Simulation summary

harmonic transition-state theory on rev-vdW-DF2 gives the reaction HCOOH* → HCOO* + H* on Ru(10-15) precovered with 1.8 (EtCp) per nm² (1.69 nm² cell) (remark: this method missed its lab check on clean surfaces' barriers; any barrier to entering the layer is left out) a log10 of the reactive sticking coefficient at 300 °C, neglecting site blocking by the layer of 0.0.
rev-vdW-DF2//r²SCAN+rVV10 predicts that the etch step (*CH2)SiF(CH3)2 + HF(g) + NH3(g) → *CH3 + NH3(g) + SiF2(CH3)2(g) (HF breaking the last Si-C back bond, with NH3 as the proton's relay) on (101) surface of α-cristobalite SiO$_{2}$ with a single-silanol density of 4.9 nm⁻² (1.63 nm² surface cell) (remark: r2SCAN+rVV10 missed its lab check on barriers; a higher saddle may lie on the way) has an activation energy from the adsorbed state of 1.67 eV, a barrier height relative to the separated reactants of 0.11 eV, a reverse barrier height measured from the adsorbed product state of 2.24 eV and an overall reaction barrier, taken as the greatest climb from any state to a later one on the energy profile including desorption of 1.67 eV.
r²SCAN with HSE06 band edges gives the point defect Au$_{Al}$ in cubic Al$_{3}$As$_{4}$In (space group P$\bar{4}$3m) (alloy with an ordered atomic arrangement) a ZPL for capture of a valence-band hole (initial charge state -2) of 1.24 eV, a reorganisation energy λ for hole capture by a centre of charge -2 of 0.14 eV, a mean phonon energy ħω for hole capture at q = -2 of 24 meV, a lower bound to the Huang-Rhys S factor for hole capture at a centre in charge state -2 of 6.0, a classical hole capture barrier from the configuration coordinate diagram (initial charge -2) of 2.09 eV and a PL band width W(300 K) for hole capture by the -2 state of 0.21 eV.
r²SCAN ΔSCF predicts that a Ga atom (with a share of the trapped electrons; neighbours O at 1.91, 2.09, 2.18 and 2.27 Å; nearest metal Zn at 2.58 Å; 1.52 Å from the defect) at an O vacancy with one H 2.4 Å away (charge -1; as H on metal; the missing O was bonded to 2 Ga and 1 Zn; the metals nearest to the vacant site are Ga at 1.5 Å, Zn at 1.7 Å, Ga at 2.1 Å, Ga at 2.6 Å and Ga at 2.9 Å) in amorphous Ga-Zn oxide (Ga:Zn = 5:1) (remark: not checked against measurements; a learned potential made the glass; metals trap two of the electrons; without the cell's charged background, about 0.2 eV higher per unit of positive charge) has an E$_{B}$(Ga 2p) − ⟨E$_{B}$(Ga 2p, defect-free film)⟩ of -0.43 eV.
r2SCAN predicts that an O atom (of a hydroxyl; neighbours Ga at 1.92 Å (which has 4 O), Ga at 2.13 Å (5 O), In at 2.42 Å (6 O); H at 0.991 Å; 0.99 Å from the defect) at interstitial H (charge -1; as a hydroxyl; nearest metals Ga at 2.4 Å, Ga at 2.5 Å, Ga at 2.6 Å, Ga at 2.6 Å and In at 2.8 Å) in amorphous ternary oxide containing indium and gallium in a mole ratio of 1 to 2 (remark: such values missed their lab check; a learned potential made the glass; metals trap two of the electrons, and in HSE06 such forms are almost never as stable as charge +1; includes a lasting rearrangement of the glass) has a ¹⁷O quadrupole coupling C_Q (eQV_zz/h) of 4.55 MHz and an asymmetry η$_{Q}$ of the quadrupole coupling tensor of 0.74.
HSE06 on r²SCAN+rVV10 geometries predicts that a freestanding (011)-oriented ZrO$_{2}$ thin film 8 cation layers thick, cut from the ferroelectric orthorhombic Pca2_1 phase (polar axis along c, clean surfaces) (remark: not checked against measurements) has an energy of the uncleaved crystal above the bulk monoclinic phase (space group P21/c) of 62.7 meV per cation.
rev-vdW-DF2 gives the reaction IrCp(CO)2* + O* → Ir(CO)2* + cyclo[CH(O)CHCHCHCH]* on Ir(100) (remark: this method missed its lab check; an adsorbate's ring lies on the surface, and has nearly left its metal; a much lower path may exist) an E$_{act}$ vs. separately adsorbed reactants of 1.62 eV.
PBEsol on HSE06 geometries predicts that the (Cu$_{Zn}$ + Si$_{Zn}$) complex in wurtzite zinc oxide (charge +2, spin 1/2, about C1 symmetry, nucleus: Zn with 4 O at 1.96 to 2.00 Å, 3.18 Å from the atom with the most spin) (remark: the isotropic part lacks core polarization) has an a$_{iso}$(⁶⁷Zn) of 0.97 MHz and a Zn-67 anisotropic HFCC A$_{dip}$ (A∥ = A$_{iso}$ + 2A_dip) of 1.59 MHz.
HSE06//r²SCAN+rVV10 predicts that bixbyite Y$_{2}$O$_{3}$(111) − 0.5 O/nm² + 0.5 S/nm² (exchange on the bare surface) (1.94 nm² surface cell) has a VBM of the upper half of the slab vs. vacuum of -5.80 eV and a CBM of the slab's upper half vs. vacuum of -2.10 eV.
LDA on r²SCAN+rVV10 geometries gives a freestanding (101)-oriented Hf$_{0.5}$Zr$_{0.5}$O$_{2}$ thin film 8 cation layers thick, cut from the ferroelectric orthorhombic Pca2_1 phase (polar axis: c, cation order: alternating Hf/Zr planes, biaxial strain: -3%, adsorbates: none) (remark: not checked against measurements) a relative energy of the identically strained bulk counterpart (unstrained monoclinic P21/c bulk taken as zero) of 78.1 meV per cation.
LC-ωPBE-D3(BJ)/SMD//B3LYP-D4 gives the aqueous cleavage of the Si-Si bond of Si(OSiH3)2(SiH3)-SiH3 (a cluster model of silicon under its native oxide) by F⁻ (3 additional explicit water molecules, 1 M etchant, associative mechanism) (remark: this method missed its lab check; in ωB97M-V/SMD it lies below a neighboring minimum, so is no barrier from that side) a ΔG(isolated reactants → H-transfer TS4) at 25 °C of 72.6 kJ/mol.
HSE06 gives interstitial Ga near the interface of amorphous Al2O3 on amorphous InGaZn4O7 (1.0 Å into the amorphous InGaZn4O7 from interface 1, bonded to 5 O at charge +3, bonded to 3 O + 1 Zn at charge +1, Fermi level at the VBM of amorphous InGaZn4O7, against α-Ga) (remark: one site in one model; includes a wider rearrangement of the stack; the defect moves or rebonds away from this site; a hybrid's energy for a metal is a doubtful reference; not checked against measurements) a formation energy (q = +3) of -7.80 eV, a formation energy (q = +2) of -4.03 eV and a formation energy (q = +1) of -1.99 eV.
RPBE//rev-vdW-DF2 predicts that loss of NH$_{2}$ from Mo((CH$_{3}$)$_{3}$CN)2(NH$_{2}$)* to give Mo((CH$_{3}$)$_{3}$CN)2* + NH$_{2}$* on Mo/N-terminated β-Mo$_{2}$N(001) (remark: this method puts whole depositions too far uphill; the program warned about an electronic state) has an energy of reaction with all species adsorbed separately of -0.26 eV.
HSE06 on r²SCAN+rVV10 geometries gives a P-3m1 hexagonal La$_{2}$O$_{3}$ (11$\bar{2}$0) film, free-standing, 8 cation layers (indices for (a, b, c) = (3.9, 3.9, 6.1) Å, 2 HF(ads) per 41 Å² on each side) (remark: not checked against measurements; sensitive to the arrangement of H) a magnitude of the vacuum potential step across the slab of 0.02 eV and a change in ionization potential relative to the bare film (from the bulk VBM, averaged over both surfaces) of 0.83 eV.
rev-vdW-DF2 gives the reaction HI* + O* → OH* + I* on Sc/Si-terminated ScSi(010) (axes c < a < b) an iodine-hydrogen distance in the activated complex (bond being broken) of 1.68 Å, a TS H···O distance (bond formation) of 3.12 Å, a magnitude of the TS imaginary frequency with the slab atoms held fixed of 38 1/cm, a net atomic Bader charges summed over the adsorbate in the transition state of -1.36 e and a ΔE$_{ZPE}$‡ for the forward reaction of 0.01 eV.
optB86b-vdW on r²SCAN geometries gives vacancy-mediated cobalt diffusion in orthorhombic titanium monosilicide (TiSi) (space group Pnma) (Si-site substitution plus Si vacancy, b < c < a cell convention, element-rich limits at the elemental phases or spontaneous vacancy onset, ignoring other compounds) (remark: the same calculation in r2SCAN missed its lab check; diffusion in real samples may be far faster) an E$_{a}$ for diffusion, equilibrium c$_{v}$, Ti-rich of 3.63 eV and an E$_{a}$ for diffusion, equilibrium c$_{v}$, Si-rich of 5.18 eV.
ωB97X-D3(BJ) gives the transition state of the gas-phase protolysis Ir(acac)(cod) + (CH3)2NNH2 → Ir(CH3N(CH3)NH)(cod) + Hacac (singlet path; Hacac: acetylacetone (enol), acac: acetylacetonate, cod: 1,5-cyclooctadiene) a length of the breaking Ir–O bond of 2.09 Å, an order of the breaking iridium-oxygen bond from Mayer analysis of 0.37, a length of the breaking H–N bond of 2.28 Å, an order of the breaking hydrogen-nitrogen bond from Mayer analysis of 0.04, an Ir···N separation in the nascent bond of 2.00 Å and a Mayer's bond order for the nascent iridium-nitrogen bond of 0.76.
RPBE//rev-vdW-DF2 gives the reaction TiI4* + SiI3* → TiI3* + SiI4* on Si/Ti-terminated C54-TiSi2(131) (axes a < b < c) (remark: only an estimate, as no saddle converged; a reactant or product has no intact minimum) an E$_{act}$ vs. separately adsorbed reactants of 1.21 eV.
RPBE gives diffusion of the pair of substitutional Sb and a vacancy on Si sites in bulk C11b MoSi2 (remark: not checked against measurements) a migration energy of 0.89 eV.
RPBE on r²SCAN geometries gives an Be atom dissolved interstitially in amorphous TaC (initial guess: largest voids, structure relaxed, mean across sites) (remark: not checked against measurements; a learned potential made the glass; the glass settled further at some sites) a solution energy with bulk beryllium as the reference state of -0.49 eV.
r²SCAN ΔSCF on r²SCAN+rVV10 geometries gives a surface O atom (bonded to H and Si, and to Al of the adsorbate; donating an H bond to O; level with the adsorbate-free surface's top heavy atom) beside intact adsorbed AlMeCl2 on Si(100)-(2×1), with one OH and one H on each dimer, and every OH on the same side of the row (coverage 0.85 per nm²) (remark: its lab check passed, but had no case like this; the surface is metastable, as it has a lower form) an E$_{B}$(O 1s) (adsorbate-free surface E$_{vac}$ = 0, calibrated to one experimental line) of 537.75 eV.
r²SCAN+rVV10 predicts that a single Ge adatom on monolayer MoSe$_{2}$ (remark: not checked against measurements; functionals disagree on its spin) has an adatom adsorption energy E$_{ads}$ (gas-phase atom as zero, negative if bound) of -1.239 eV.
RPBE on r²SCAN geometries gives solute Fe atoms in orthorhombic dinickel silicide (Ni$_{2}$Si) (space group Pnma) (element-rich limits at μ$_{i}$ = μ$_{i}$(pure element) or where a vacancy formation energy reaches zero, other compounds neglected) (remark: not checked against measurements) an activation energy for interstitial diffusion at equilibrium under Ni-rich conditions, referenced to the most stable site of 3.77 eV and an activation energy for interstitial diffusion at equilibrium under Si-rich conditions, referenced to the most stable site of 4.11 eV.
HSE06 (relaxed in HSE06) predicts that interstitial H in amorphous In-Sn oxide (In:Sn = 1:1) (mean over sites) (remark: a learned potential made the glass; not checked against measurements) has a lowest barrier for a single proton hop to another O in the +1 charge state of 0.81 eV.
PBEsol predicts that Sn at the Mo(110)/TaN(0001) coincidence interface with Ta-terminated WC-type TaN (one impurity atom per 1.05 nm², near-coincidence match of 15:14 surface cells, in-plane rotation 0.4°, misfit accommodated by straining TaN 1.4% and -0.7%) (remark: the same calculation in r2SCAN missed its lab check; an idealized interface, with no sites tried inside the TaN) has a ΔW$_{sep}$ per solute atom (Rice-Wang), solute on the Mo fracture surface, negative for embrittlement of -1.98 eV.
r²SCAN-D4//ωB97X-D3(BJ) gives the gas-phase dissociative ionization e⁻ + W(CO)5(py) → W(CO)4(py) + CO⁺ + 2 e⁻ (py: pyridine) (remark: not checked against measurements) a thermochemical threshold at 0 K of 15.79 eV.
PBE0-D3(BJ)//ωB97X-D3(BJ) predicts that the gas-phase dissociative ionization e⁻ + IrCp(vtms) → IrCp + SiMe3(vinyl)⁺ + 2 e⁻ (vtms: vinyltrimethylsilane) (remark: not checked against measurements) has a thermochemical threshold at 0 K of 12.45 eV.
optB88-vdW//rev-vdW-DF2 predicts that the surface step CpAlH2(a) → CpAlH(a) + H(a) on a RuAl(110) slab terminated by both Al and Ru (remark: the same calculation in rev-vdW-DF2 missed its lab check; an adsorbate's ring lies on the surface, and has nearly left its metal; the top lies below the separated reactants or products) has an E$_{TS}$ − E$_{IS}$, with the adsorbed reactant as initial state of 0.04 eV.
harmonic transition-state theory on r²SCAN+rVV10//rev-vdW-DF2 predicts that C–SiH$_{2}$ bond scission in cyclo[C(CH$_{3}$)(SiH$_{2}$)CHCHCHCH]* giving (MeCp)* + SiH$_{2}$* on Si-terminated HfSi(210) (lattice axes b < c < a) (remark: the same calculation in rev-vdW-DF2 missed its lab check on barriers) has a log10 of the rate constant of the forward reaction in s⁻¹ at 200 °C of 9.8, a log10 of the rate constant of the forward reaction in s⁻¹ at 300 °C of 10.6, a log10 of the rate constant of the forward reaction in s⁻¹ at 400 °C of 11.2 and a 300 °C reverse rate constant per site at unit coverages, log10(k/s⁻¹) of 2.6.
transition-state theory on PBEsol with r²SCAN+rVV10's prefactor predicts that one W adatom on the Cu(111) surface biaxially compressed by 3% (remark: not checked against measurements; only a scale, as the barrier is under 3 kT) has a rate constant k$_{hop}$(25 °C) per path, easiest direction of 2.1e+11 s⁻¹, a rate constant k$_{hop}$(100 °C) per path, easiest direction of 3e+11 s⁻¹, a rate constant k$_{hop}$(250 °C) per path, easiest direction of 4.4e+11 s⁻¹ and a rate constant k$_{hop}$(400 °C) per path, easiest direction of 5.4e+11 s⁻¹.
PBEsol gives structurally amorphous Ru$_{36}$W$_{24}$C$_{40}$ (melt-quench model) (remark: some light atoms bonded to each other; not fully relaxed; a learned potential made the glass) a shortest W–W distance of 2.63 Å, a shortest W–Ru distance of 2.47 Å, a shortest W–C distance of 1.98 Å, a shortest Ru–Ru distance of 2.50 Å, a shortest Ru–C distance of 1.93 Å and a shortest C–C distance of 1.39 Å.
r²SCAN+rVV10 gives the (0001) surface of α (corundum, R-3c) Ga2O3 (Δμ$_{H2O}$ = -1.0 eV (vs. the gas-phase H2O molecule, 0 K), most stable termination identified) (remark: not checked against measurements) a surface water coverage of 9.3 H2O per nm².